## Cd4BeTe5 (cadmium beryllium telluride) (I-4)
r²SCAN with the gap of HSE06, with independent particles results
maximum principal index of refraction at λ = 1550 nm: 2.73

## Zn3BeS4 (R3m)
r²SCAN with the gap of HSE06, with independent particles results
maximum principal index of refraction at λ = 1550 nm: 2.29

## Ca2ZnN2 (calcium zinc nitride) (I4/mmm)
r²SCAN with the gap of HSE06, with independent particles results
maximum principal index of refraction at λ = 1550 nm: 2.72

## zinc-blende SZn (F-43m)
r²SCAN with the gap of HSE06, with independent particles results
maximum principal index of refraction at λ = 1550 nm: 2.30

## GePtSe (Pca2_1)
r²SCAN+rVV10 with the gap of HSE06, with independent particles results
maximum principal index of refraction at λ = 1550 nm: 4.33

## AlCdSbTe (R3m)
r²SCAN with the gap of HSE06, with independent particles results
maximum principal index of refraction at λ = 1550 nm: 3.04

## MgBe2Te3 (magnesium beryllium telluride) (Cmc2_1)
r²SCAN with the gap of HSE06, with independent particles results
maximum principal index of refraction at λ = 1550 nm: 2.52

## K4BeP2 (potassium beryllium phosphide) (R-3m)
r²SCAN with the gap of HSE06, with independent particles results
maximum principal index of refraction at λ = 1550 nm: 2.34

## SrMg2As2 (strontium magnesium arsenide) (P-3m1)
r²SCAN with the gap of HSE06, with independent particles results
maximum principal index of refraction at λ = 1550 nm: 2.82

## CdP2 (cadmium phosphide) (Pna2_1)
r²SCAN with the gap of HSE06, with independent particles results
maximum principal index of refraction at λ = 1550 nm: 2.97

## Ag3PS4 (Pmn2_1)
r²SCAN with the gap of HSE06, with independent particles results
maximum principal index of refraction at λ = 1550 nm: 2.53

## zinc-blende CdS (F-43m)
r²SCAN with the gap of HSE06, with independent particles results
maximum principal index of refraction at λ = 1550 nm: 2.31

## Na2O7Si2Zn2 (Ama2)
r²SCAN with the gap of HSE06, with independent particles results
maximum principal index of refraction at λ = 1550 nm: 1.63

## Ag3AsS4 (Pmn2_1)
r²SCAN with the gap of HSE06, with independent particles results
maximum principal index of refraction at λ = 1550 nm: 2.69

## Hg2Cd2ZnTe5 (mercury cadmium zinc telluride) (C2)
r²SCAN with the gap of HSE06, with independent particles results
maximum principal index of refraction at λ = 1550 nm: 3.13

## AgFHgTe (Pmma)
r²SCAN with the gap of HSE06, with independent particles results
maximum principal index of refraction at λ = 1550 nm: 2.99

## Cu3SbS3 (P212121)
r²SCAN with the gap of HSE06, with independent particles results
maximum principal index of refraction at λ = 1550 nm: 3.06

## KNaSe (potassium sodium selenide) (Pnma)
r²SCAN+rVV10 with the gap of HSE06, with independent particles results
maximum principal index of refraction at λ = 1550 nm: 1.97

## Zn8TeSe7 (F-43m)
r²SCAN with the gap of HSE06, with independent particles results
maximum principal index of refraction at λ = 1550 nm: 2.53

## chalcopyrite CuGaTe2
r²SCAN with the gap of HSE06, with independent particles results
maximum principal index of refraction at λ = 1550 nm: 3.28

## CuAl3As2Se2 (P-4m2)
r²SCAN with the gap of HSE06, with independent particles results
maximum principal index of refraction at λ = 1550 nm: 2.71

## AsCuGa2Te2 (I-4m2)
r²SCAN+rVV10 with the gap of HSE06, with independent particles results
maximum principal index of refraction at λ = 1550 nm: 3.48

## γ-In2Se3 (P61)
r²SCAN+rVV10 with the gap of HSE06, with independent particles results
maximum principal index of refraction at λ = 1550 nm: 2.68

## GeInSe3 (R-3)
r²SCAN with the gap of HSE06, with independent particles results
maximum principal index of refraction at λ = 1550 nm: 2.88

## CdZnTeSe (R3m)
r²SCAN+rVV10 with the gap of HSE06, with independent particles results
maximum principal index of refraction at λ = 1550 nm: 2.64

## Ca2W3O8 (calcium tungsten oxide) (Cm), gap: HSE06, wavelength: 1550, height: 310
r²SCAN+rVV10 with the gap of HSE06, with independent particles results
maximum principal index of refraction at λ = 1550 nm: 2.75

## InSbTe3 (R3m)
r²SCAN+rVV10 with the gap of HSE06, with independent particles results
maximum principal index of refraction at λ = 1550 nm: 5.59

## spinel In2MgS4
r²SCAN+rVV10 with the gap of HSE06, with independent particles results
maximum principal index of refraction at λ = 1550 nm: 2.38

## InSbSe (P2_1/m)
r²SCAN+rVV10 with the gap of HSE06, with independent particles results
maximum principal index of refraction at λ = 1550 nm: 3.58

## Cu3PS4 (Pmn2_1)
r²SCAN with the gap of HSE06, with independent particles results
maximum principal index of refraction at λ = 1550 nm: 2.85

## Zn4Si2O7(OH)2·H2O (Imm2)
r²SCAN with the gap of HSE06, with independent particles results
maximum principal index of refraction at λ = 1550 nm: 1.60

## chalcopyrite GaInP2
r²SCAN with the gap of HSE06, with independent particles results
maximum principal index of refraction at λ = 1550 nm: 3.06